First-principles data

Calculations on a neutral Mn-on-Fe antisite in Hf2Mn3Fe [R-3m] (24-atom cell) with r2SCAN (remark: doubtful) yield a spin polarisation near the Fermi level of 16.56 %, a net spin moment of the cell of 20.79 μB and a largest spin moment on one atom of 2.697 μB.

Calculations on a Ni dopant on a Ti site (Ni(Ti)) in orthorhombic lanthanum titanium trioxide [Pnma, #62] (on 1 of 8 sublattice sites) with PBEsol yield a spin polarisation near the Fermi level of 22.53 %, a net spin moment of the cell of 0.473 μB and a largest spin moment on one atom of 1.131 μB.

With TM, we obtain for neutral F at an interstitial site (F(i)) in AcIrCoO6 (actinium iridium cobalt oxide) [P312, #149] (27 atoms/cell) a spin polarisation near the Fermi level of 9.39 %, a net spin moment of the cell of 2.54 μB and a largest spin moment on one atom of 0.525 μB.

Calculations on V2Sn3Te10 [C2/m] with LDA (remark: doubtful: the smearing may have much effect on the result) yield a spin polarisation near the Fermi level of 5.41 % and a largest spin moment on one atom of 0.245 μB.

Calculations on a (110)-oriented surface of Fe2CoPt2Ni intermetallic [P4mm, #99] (film thickness 5.6 Å) with mTASK (remark: doubtful) yield a spin polarisation near the Fermi level of -67.89 %.

Calculations on Ti4Ir2Co4NiPtAl4 [I-42m, #121] with PBEsol yield a spin polarisation near the Fermi level of 12.08 %, a largest spin moment on one atom of 0.844 μB and an energy of mixing from Ti2IrCo2PtAl2 and Ti2IrCo2NiAl2 in the P-4m2 structure of 0.414 meV/atom.

Calculations on a Mn dopant on a Si site (Mn(Si)) (next to 1 Ge and 3 Si) in ordered Sn0.25Si0.25Ge0.5 [P3m1, #156] (on 1 of 8 sublattice sites) with PBEsol yield a spin polarisation near the Fermi level of -4.34 %, a net spin moment of the cell of 3.912 μB and a largest spin moment on one atom of 3.203 μB.

With r2SCAN, we obtain for a neutral Ir-on-Al antisite (Ir(Al)) in VIrCoAl intermetallic [F-43m, #216] (32 atoms/cell) (remark: doubtful: the average over energy may be far from the value at the Fermi level itself, and can even change the other way) a spin polarisation near the Fermi level of 54.67 %.

Calculations on the (110) surface of TbPd2Sn [Fm-3m] (9.5 Å film) with HSE06 yield a spin polarisation near the Fermi level of 11.45 % and a largest spin moment on one atom of 6.092 μB.

With r2SCAN+D3(BJ)-ATM, we obtain for a Hf dopant on a vanadium site (Hf(V)) in paramontroseite vanadium dioxide [Pnma, #62] (on 1 of 8 sublattice sites) a spin polarisation near the Fermi level of 99.45 % and a net spin moment of the cell of 7 μB.

With HSE06, we obtain for a neutral Ni monovacancy (V(Ni)) in Ni4AuIn intermetallic [F-43m, #216] (24 atoms/cell) (remark: doubtful) a spin polarisation near the Fermi level of -25.60 % and a net spin moment of the cell of 8.966 μB.

With HSE12s, we obtain for a slab model of the (100) surface of Ni2AuZn intermetallic (~8 Å thick, indexed on the ordered crystal's axes, outermost Au replaced by Pt) a spin polarisation near the Fermi level of 20.50 % and a largest spin moment on one atom of 1.028 μB.

Calculations on the (101) surface of Sc5RhIn4 [P4/mmm] (12.5 Å film) with PBEsol (remark: doubtful) yield a spin polarisation near the Fermi level of 4.34 %.

Calculations on Rh3Co intermetallic [P6_3/mmc, #194] with PBEsol yield a spin polarisation near the Fermi level of 6.22 % and a largest spin moment on one atom of 1.973 μB.

With GAM, we obtain for a neutral Cr vacancy (site 2 of 2) in Cr4AuGaC2 [P-6m2] (32-atom cell) (remark: doubtful) a spin polarisation near the Fermi level of 24.16 %, a net spin moment of the cell of 11.28 μB and a largest spin moment on one atom of 1.953 μB.

With PBEsol, we obtain for LuFe4Cu3O12 (lutetium iron copper oxide) [Im-3, #204] (remark: doubtful) a spin polarisation near the Fermi level of -32.23 %.